4H-silicon carbide, arsenic–oxygen defect pair (As_Si–Oᵢ), 4H polytype, charge -1, Cs symmetry, atom: the defect's O, with 3 Si as neighbours by r2SCAN meta-GGA → maximum eigenvalue of the atom's 3×3 on-site Hessian block (all other atoms frozen) 31.7 eV/Å², intermediate principal value of the onsite force-constant tensor Φii (all other atoms clamped) 31.0 eV/Å², smallest eigenvalue of the on-site force-constant matrix with all other atoms held fixed 15.6 eV/Å²
silicon (Si), germanium–fluorine defect pair (Ge_Si–Fᵢ), charge -1, C3v symmetry, atom: the defect's F, with 1 Si as neighbours by r2SCAN meta-GGA (remark: may depend on the cell's size and k-points) → maximum eigenvalue of the atom's 3×3 on-site Hessian block (all other atoms frozen) 5.68 eV/Å², intermediate principal value of the onsite force-constant tensor Φii (all other atoms clamped) 4.02 eV/Å², smallest eigenvalue of the on-site force-constant matrix with all other atoms held fixed 3.97 eV/Å²
monoclinic hafnia, silicon–vacancy defect pair (Si_Hf–V_O), charge 0, at a 3-fold site of O, C1 symmetry, atom: the defect's Si, with 3 O as neighbours by r2SCAN meta-GGA → maximum eigenvalue of the atom's 3×3 on-site Hessian block (all other atoms frozen) 24.6 eV/Å², intermediate principal value of the onsite force-constant tensor Φii (all other atoms clamped) 19.3 eV/Å², smallest eigenvalue of the on-site force-constant matrix with all other atoms held fixed 14.8 eV/Å²
α-quartz SiO2 [P3221], interstitial H next to interstitial H, charge 0, C2 symmetry, atom: the other of the defect's two H, with 1 H as neighbours by r2SCAN meta-GGA → maximum eigenvalue of the atom's 3×3 on-site Hessian block (all other atoms frozen) 38.6 eV/Å², intermediate principal value of the onsite force-constant tensor Φii (all other atoms clamped) 2.15 eV/Å², smallest eigenvalue of the on-site force-constant matrix with all other atoms held fixed 1.31 eV/Å², harmonic zero-point energy difference (H minus D) 68 meV